1. decomposition of surface-bound RuO4 to surface-bound RuO3 and oxygen adatom on Ru(10-11): harmonic transition-state theory on r²SCAN+rVV10//rev-vdW-DF2 (remark: the same calculation in rev-vdW-DF2 missed its lab check on barriers; it probably has a faster way to split) base-10 logarithm of the forward reaction rate constant in s⁻¹ at 200 °C 10.8, base-10 logarithm of the forward reaction rate constant in s⁻¹ at 300 °C 11.1, base-10 logarithm of the forward reaction rate constant in s⁻¹ at 400 °C 11.3, log10 of the site-normalized backward rate constant in s⁻¹ at unit coverages, 300 °C 6.3, log10 of the reactive sticking probability at 300 °C 0.0
2. CH2CCHCCH* + O* → CHCCHCCH* + OH* step on the (321) surface of Mo: harmonic transition-state theory on r²SCAN+rVV10//rev-vdW-DF2 (remark: the same calculation in rev-vdW-DF2 missed its lab check on barriers) 200 °C forward rate constant per site at unit coverages, log10(k/s⁻¹) 2.6, 300 °C forward rate constant per site at unit coverages, log10(k/s⁻¹) 4.3, 400 °C forward rate constant per site at unit coverages, log10(k/s⁻¹) 5.5, log10 of the site-normalized backward rate constant in s⁻¹ at unit coverages, 300 °C 6.3
3. the reaction Rh(acac)(cod)* + O* → Rh(cyclo[CH2CH2CHCHCH2CHCHCH])(acac)* + OH* on Rh(111), acac: acetylacetonate, cod: 1,5-cyclooctadiene: harmonic transition-state theory on optB88-vdW//rev-vdW-DF2 (remark: the same calculation in rev-vdW-DF2 missed its lab check on barriers) 200 °C forward rate constant per site at unit coverages, log10(k/s⁻¹) -4.3, 300 °C forward rate constant per site at unit coverages, log10(k/s⁻¹) -1.2, 400 °C forward rate constant per site at unit coverages, log10(k/s⁻¹) 0.9, log10 of the site-normalized backward rate constant in s⁻¹ at unit coverages, 300 °C -1.1